Computed values

| formula | space group | case | theory | energy of formation [eV per atom] |
|---|---|---|---|---|
| PClF2 | Pnma | - | r2SCAN+D4 | -1.92 |
| W2MoIr6Zn | Pm | no spin | r2SCAN | -0.22 |
| tetragonal Mg2Rb3F7 | No. 139 | - | PBE0 | -3.29 |
| monoclinic CuCr2O12S2 | No. 14 | - | r2SCAN | -1.45 |
| KAsSeS | Cm | - | rev-vdW-DF2 | -0.65 |
| orthorhombic Eu2O5C | No. 63 | - | r2SCAN | -2.63 |
| NaAu2In | P63/mmc | - | r2SCAN | -0.32 |
| orthorhombic InPd2NaO6 | No. 63 | - | r2SCAN | -1.03 |
| TlSe-type InGaTe2 | I4/mcm | - | PBE | -0.30 |
| Ag2PdCl4 | Cmce | - | HSE06 | -0.64 |
| LuCuSb2 | P4/nmm | - | r2SCAN | -0.57 |
| NaAlGe | P4/nmm | - | r2SCAN | -0.26 |
| orthorhombic PdCuBa2O4 | No. 51 | - | r2SCAN | -1.80 |
| triclinic SO3Cl5P | No. 1 | - | r2SCAN+rVV10 | -0.92 |
| trigonal Mg2SrAs2 | No. 164 | - | PBE | -0.97 |
| monoclinic VCr3Li4O8 | No. 12 | - | r2SCAN+U | -2.42 |